[PET-OMat-S (machine-learned potential)] monoclinic AlGa₅P₆ [Pm], +1.5% biaxial strain in the (001) plane: energy relative to the unstrained cell = 5.062 meV/atom, mean in-plane stress, positive in tension = 2.530 GPa
[DFT (PBEsol)] orthorhombic MoSi₆W₂ [C222], +0.5% biaxial strain in the (100) plane: lowest optical phonon at the zone centre (negative if imaginary) = 154.7 cm⁻¹
[WC] orthorhombic Al₃W₂ [Fmmm]: density of states within about 0.2 eV of the Fermi level = 0.480 states/eV per atom
[DFT (PBE)] hexagonal ordered Mg₀.₆₂₅Hg₀.₃₇₅ [P6₃/mcm], +3% shear strain between [1-100] and [11-20] (remark: doubtful): density of states within about 0.4 eV of the Fermi level = 0.318 states/eV per atom, energy relative to the unstrained cell = 1.655 meV/atom
[DFT (PBEsol)] SrTi3O6 [P4/mmm]: formation energy = -2.80 eV/atom
[MS2] monoclinic Mo₃S₅TaTe₃ [Pm], +0.8% uniaxial strain along [100]: density of states within about 0.4 eV of the Fermi level = 0.300 states/eV per atom
[DFT (PBEsol)] SrCuHfO4 [I4mm], at 5 GPa: calculated band gap = 0.00 eV
[DFT (PBEsol)] monoclinic ordered CuIn₀.₅Al₀.₅O₂ [C2/m], -1% uniaxial strain along [100]: lattice constant a = 11.39 Å, lattice constant b = 3.056 Å, lattice constant c = 5.420 Å, density = 5.910 g/cm³, mean distance to the nearest neighbour = 1.876 Å, shortest distance from Al to its first shell of neighbours = 1.903 Å
[DFT (PBEsol)] trigonal ordered CuGa₀.₅Al₀.₅O₂ [P3̄m1], +0.5% uniaxial strain along [11-20] (remark: doubtful): hole mass (harmonic mean over directions) = 3.262 m_e
[optB86b-vdW] zinc-blende GaSb [F-43m]: Vickers hardness (empirical estimate) = 4.345 GPa, longitudinal speed of sound in a polycrystal = 3.991 km/s, transverse speed of sound in a polycrystal = 2.301 km/s, elastic Debye temperature = 246.9 K; vs expt.: Knoop hardness = 448 kgf/mm² (zincblende, 300 K), longitudinal speed of sound = 4.3 km/s, transverse speed of sound = 2.52 km/s, Debye temperature = 266 K
[DFT (PBEsol)] tetragonal SeTe [P4/mmm], -1.5% uniaxial strain along [110]: volume = 26.1 Å³/atom
[DFT (PBE)] WMoO6 [Pmm2], -1.2% biaxial strain in the (001) plane: calculated smallest direct gap = 0.797 eV
[DFT (PBEsol)] La4ZnAs4O [P-43m], +1.5% biaxial strain in the (001) plane: energy relative to the unstrained cell = 4.568 meV/atom, mean in-plane stress, positive in tension = 1.988 GPa
[DFT-LDA] orthorhombic PbS₂Zn [Pmmn] (remark: doubtful: the gap is so narrow that the bands may be inverted): hole mass (harmonic mean over directions) = 0.291 m_e
[PET-OMAD-S (machine-learned potential)] AlSb [P4/nmm] (remark: doubtful: it includes the strain energy of another functional's geometry): formation energy = 0.17 eV/atom; vs expt.: AlSb (F-43m): formation enthalpy = -50.4 kJ/mol (298 K)
[PBE0@PBE] cubic BiNaO₆Zr₂ [Fm3̄m]: calculated band gap = 2.94 eV
[DFT (PBEsol)] trigonal BaSb₂O₆ (barium antimonate) [P3̄1m], -1.2% biaxial strain in the (11-20) plane: energy relative to the unstrained cell = 2.288 meV/atom, mean in-plane stress, positive in tension = -1.719 GPa
[r2SCAN meta-GGA] trigonal AgIn [P3̄m1], +1% biaxial strain in the (0001) plane: volume = 21.4 Å³/atom
[PBE+D3(BJ)] WSeTe [R3m]: formation energy = -0.30 eV/atom
[HSE06@PBE] Cs4Au6S5 [P31m], +1.5% uniaxial strain along [0001], other dimensions held: calculated band gap = 3.13 eV
[DFT-LDA] HgZnSTe [R3m], at 6 GPa: volume = 23.6 Å³/atom
[DFT (PBEsol)] tetragonal Ba₂O₆PbZr [P4/mmm], +2% uniaxial strain along [110], other dimensions held: mean distance to the nearest neighbour = 2.288 Å, shortest distance from O to its first shell of neighbours = 2.060 Å, longest distance from O to its first shell of neighbours = 2.160 Å
[PET-OMAD-S (machine-learned potential)] orthorhombic CuRu₃ [Pmm2]: formation energy = 0.24 eV/atom
[GFN1-xTB (tight binding)] orthorhombic ordered Si₀.₅Ge₀.₅ [Imm2], -2.25% biaxial strain in the (100) plane: energy relative to the unstrained cell = 10.93 meV/atom, mean in-plane stress, positive in tension = -3.326 GPa